DFT results

DFT (PBEsol) gives rhombohedral NbRbCl6 (R-3, no. 148) a volume of 27 Å³ per atom.

DFT (PBEsol) predicts that a neutral iridium monovacancy (V_{Ir}) (next to 11 Ir and 1 Pt) in tetragonal PtIr8 (I4/mmm, no. 139) (27-atom cell, Ir-rich growth conditions) has a formation energy of 1.9 eV.